First-principles data

Formula; Symmetry; System; Theory; Remark; Result
amorphous SiO₂ surface at a coverage of 4.1 Si-CH₃ groups per nm²; -; "F atom (in C5H2F6O2; bonded to C; one of 6 alike) of reacted hexafluoroacetylacetone (enol) (turned into C6H5F6O2 (with CH3 from the slab, on Si)), θ = 0.69 nm⁻²"; HSE06 ΔSCF on r²SCAN+rVV10 geometries; "not checked against measurements; one small patch, and a learned potential made the glass; other products may be lower"; F 1s binding energy shift with respect to F bonded to C in Hhfac vapor, average of 6 like atoms -1.36 eV
Al/Ta co-doped tetragonal ZrO₂ (P42/nmc) with 6.25% Al and 6.25% Ta on the cation sites; -; polar-phase (001) in-plane lattice, ε∥ = 0%, this phase in its lowest-energy epitaxial orientation, single quasirandom Zr₂₈Al₂Ta₂O₆₄ supercell; DFT (r2SCAN); the same calculation in r2SCAN+rVV10 missed its lab check; relative energy with respect to the ferroelectric Pca2_1 film 2.4 meV per formula unit
w-aluminium nitride; -; germanium–zinc defect pair (Ge_Al–Zn_Al), charge -1, spin 1/2, about C1 symmetry, nucleus: Al with 4 N at 1.89 to 1.90 Å, 5.22 Å from the atom with the most spin; r²SCAN on HSE06 geometries; "this charge is never the stable one; the isotropic part lacks core polarization"; "isotropic ²⁷Al HFCC 14.1 MHz; ²⁷Al anisotropic hyperfine constant b (A∥ = a + 2b) 0.44 MHz"
amorphous InGaZnO_x (In/Ga/Zn molar ratio 10/1/1); -; "In atom (bonded to 5 O; 3.28 Å from the defect) at interstitial H (charge -1; as H on metal; nearest metals In at 1.8 Å, Zn at 2.7 Å, In at 2.9 Å, In at 3.3 Å and Ga at 3.3 Å)"; HSE06 on r²SCAN geometries; "such values missed their lab check, which had only other elements; a learned potential made the glass; the structure isn't a minimum in HSE06; usually not the lowest form at this charge"; ¹¹⁵In nuclear quadrupole coupling constant (C_Q) 185 MHz
cubic yttrium(III) oxide; Ia3̄, #206; aluminum–calcium defect pair (Al_Y–Ca_Y), charge 0, spin 1/2, on the Y site with 6 O at a mean 2.28 Å and the Y site with 6 O at a mean 2.28 Å, about C1 symmetry, nucleus: Y with 6 O at 2.24 to 2.35 Å, 5.0 Å from the atom with the most spin; PBEsol on HSE06 geometries; "a lower, rearranged state exists; the isotropic part lacks core polarization"; "isotropic hyperfine constant a of yttrium-89 0.18 MHz; ⁸⁹Y dipolar hyperfine coupling constant T (A∥ = A_iso + 2T) -0.74 MHz"
In cluster with 6 atoms on Rh(111); -; lowest total energy among the structures sampled, no cluster-surface reaction; r²SCAN+rVV10; "this method missed its lab check; a larger cell may hold a lower, longer shape; the program warned about an electronic state; the slab's magnetism may be an artefact"; "cluster binding energy per atom vs. separated adatoms on the surface (positive = bound) 0.11 eV; E_(N−1) + E1 − EN (adsorbed clusters and isolated adatom) 0.14 eV; average binding energy per atom of the supported cluster, free-atom reference (positive = bound) 3.84 eV; energy to split into supported clusters of 4 and 2 atoms 0.25 eV; energy to split into supported clusters of 3 and 3 atoms 0.30 eV"
4H-carborundum; P6₃mc, #186; scandium–hydrogen defect pair (Sc_Si–Hᵢ), cubic-like Si lattice site (k), N↑ − N↓ = 1 at charge -1 and 0 at charge -2 (moments in μB), local-minimum but not lowest-energy structure at charge -1; DFT (r2SCAN); "one charge is never the lowest (negative U); from an extrapolated curve; such barriers missed their lab check, and real ones can be far lower"; Eb,p (classical, CC diagram, q = -2 before capture) 0.62 eV
zircon-type hafnium orthosilicate; -; fluorine–yttrium defect pair (F_O–Y_Hf), charge +1, spin 1/2, about Cs symmetry, nucleus: O with 1 Si at 1.69 Å, 1 Hf at 2.27 Å and 1 Y at 2.45 Å, with the most spin; PBEsol on HSE06 geometries; -; "Fermi contact hyperfine coupling a_iso of ¹⁷O -12.6 MHz; ¹⁷O anisotropic HFCC A_aniso (A∥ = A_iso + 2A_aniso) -48.6 MHz; ¹⁷O quadrupole coupling constant -3.66 MHz; site spin magnetisation (Voronoi-cell integration) 0.329 electrons"
β-trisilicon tetranitride; P6₃/m, #176; titanium–hydrogen defect pair (Ti_Si–Hᵢ), total magnetic moment 1 μB for q = 0 and 0 μB for q = -1, metastable configuration at q = 0; HISS + one-dimensional multiphonon theory with HSE06 coupling; "a lower electronic state was found; one vibration describes it poorly; other routes probably dominate; such values missed their lab check badly, and real capture can be far faster"; direct multiphonon-emission cross section for valence-band hole capture at 300 K, q = -1 6.8e-17 cm²
a-GaZnO (Ga:Zn = 1:2); -; "Ga atom (bonded to 4 O; 3.74 Å from the defect) at an O vacancy (charge 0; the missing O was bonded to 1 Ga and 3 Zn; nearest metals Ga at 1.4 Å, Zn at 2.0 Å, Zn at 2.4 Å, Zn at 2.5 Å and Ga at 3.4 Å)"; HSE06 on r²SCAN geometries; "such values missed their lab check; a learned potential made the glass; includes a lasting rearrangement of the glass"; ⁷¹Ga C_Q 16.5 MHz
ligand-transfer intermediate in the gas-phase reaction GaHF₂ + BH₃ → GaH₂F + BH₂F; -; singlet state, after bond formation but before bond cleavage; ωB97M-V//ωB97X-D3(BJ); not checked against measurements; relative enthalpy at 298 K (vs. separated reactants) -98.6 kJ/mol
MoO₂Cl₂(ads) → MoO₂Cl(ads) + Cl(ads) on Mo(110) at a CO precoverage of 7.1 nm⁻²; -; supercell area of 1.12 nm²; RPBE//rev-vdW-DF2; it may split as it lands; Ea from the adsorbed reactant 0.03 eV
gas-phase ion-pair formation e⁻ + Zn(dmp)2 → Zn(dmp)⁻ (rearranged) + dmp⁺ (rearranged) + e⁻; -; dmp: 3-dimethylaminopropyl; r²SCAN-D4//ωB97X-D3(BJ); not checked against measurements; Eth (thermochemical, 0 K) 7.79 eV
scission of Si₃H₈* into SiH₃SiH₂* and SiH₃* on Si-terminated TiSi₂ (111) in the C54 structure, precovered with 5.9 I atoms per nm²; -; supercell area of 1.36 nm²; harmonic transition-state theory on r²SCAN+rVV10//rev-vdW-DF2; "the same calculation in rev-vdW-DF2 missed its lab check on clean surfaces' barriers; it may split as it lands; the layer has a lower arrangement that the search missed; the layer rearranges into a higher form than its reference, and a lower one may exist"; "lg(k_fwd/s⁻¹) at 200 °C -2.4; lg(k_fwd/s⁻¹) at 300 °C -0.2; lg(k_fwd/s⁻¹) at 400 °C 1.3"
aqueous [Hg(C2O4)(OH)(H2O)]⁻; -; "distorted seesaw, singlet, ligand bound by 2 carboxyl O; ligand, in any protonation state: oxalate"; B3LYP-D4/C-PCM with no outer waters; -; highest harmonic vibrational frequency 3843 1/cm
surface reaction SiCl₄* → SiCl₃* + Cl* over Si-terminated CoSi₂(111) with a preadsorbed cyclopentadienyl density of 3.4 per nm²; -; supercell area of 1.49 nm²; RPBE//rev-vdW-DF2; "the barrier may be too high, as the path starts above the reactants' lowest state; the surface itself rearranges; the layer rearranges into a higher form than its reference, and a lower one may exist; the search may have missed a lower arrangement of the layer; the barrier may be too low, as DFT didn't follow the whole path; the reactant is unbound in this method, so this means little"; Ea from the adsorbed reactant 2.04 eV
the gas-phase reaction RuCp2 + Si(OH)(OSiH3)3 → RuCp(OH) + Si(OSiH3)3(cyclo[CHCHCHCHCH]); -; "second reactant: a molecular model of a lone silanol; surface modeled: silica"; r²SCAN-D4//ωB97X-D3(BJ); "not checked against measurements; another of the model's groups binds in the highest saddle, which may lie too low"; enthalpy change at 298 K from the separated reactants to the singlet activated complex of step 1 of 2 201.9 kJ/mol
Hf impurity at the Σ9 (221)[11̄0] symmetric tilt grain boundary in face-centered cubic Cu; -; 1 solute atom per 0.77 nm²; DFT-PBEsol; only its sign in r2SCAN was checked against measurements; solute-induced change in the work of separation per solute atom in the Rice-Wang model, solute staying where cleavage leaves it (negative = embrittling) 0.62 eV
P vacancy point defect near the junction of GaAs(001) and In₀.₅Ga₀.₅P lattice-coherent with it in the plane; -; 6.3 Å into the In0.5Ga0.5P from interface 1, at a site bonded to 2 Ga + 2 In, Fermi level at the VBM of GaAs, against black P; HISS; "one site in one model; not checked against measurements"; "formation energy for a defect charge of +1 2.29 eV; formation energy for a defect charge of 0 3.35 eV; formation energy for a defect charge of -1 4.54 eV; formation energy for a defect charge of -2 6.06 eV"
diamond cubic elemental silicon; Fd3̄m, #227; arsenic–silicon defect pair (As_Si–Siᵢ), spin state with total moment 0 μB for defect charge +1 and 1 μB for defect charge 0; HISS; it has rearranged away from the named sites; "generalised configuration coordinate offset ΔQ between the +1 and 0 charge states 7.53 amu^½ Å; maximum atomic displacement between charge states +1 and 0 0.69 Å"
hydroxylated monoclinic ZrO₂(001), 7.5 bridging OH groups per square nanometre; -; recoil ejection of OH from the surface, single 7.275 eV recoil event, entire OH fragment knocked perpendicularly away from the surface, initially held by 2 O–Zr bonds with its O atom 0.48 Å lower than the highest atom, lateral cell area 1.07 nm², 0 K; r²SCAN molecular dynamics; -; force on the OH group directed back towards the surface at 62.1 fs 0.42 eV/Å
hexagonal gallium(III) nitride; -; aluminum–vacancy defect pair (Al_Ga–V_Ga), charge -2, C1 symmetry, atom: the defect's Al, with 4 N as neighbours; DFT (r2SCAN); -; "single-atom spring constant k_max along the stiffest direction with all other atoms clamped 27.0 eV/Å²; self-force constant along the middle principal axis with the rest of the lattice frozen 20.2 eV/Å²; on-site force constant along the softest direction (all other atoms fixed) 18.2 eV/Å²"
exchange reaction IrCl(CO)₃(g) + SiH₂Cl₂(g) → IrH(CO)₃(g) + SiHCl₃(g); -; -; PW6B95-D3(BJ)//ωB97X-D3(BJ); not checked against measurements; enthalpy change at 298 K from the separated reactants to the singlet activated complex of step 2 of 2 32.9 kJ/mol
Na₂Si₂O₅ (amorphous); -; reaction Na-O + NH3 → Na-NH2 + H-O of one molecule with one Na-O bond, a single representative Na–O bond, 2.24 Å, whose attacked Na has 5 O nearest neighbours and whose leaving O has 1 Si and 3 Na at angles of 86°, 116° and 120° to it, initial bare state; r²SCAN+rVV10; a learned potential made the glass; "net Bader charge of the sodium atom under attack 0.88 e; leaving O Bader charge -1.61 e"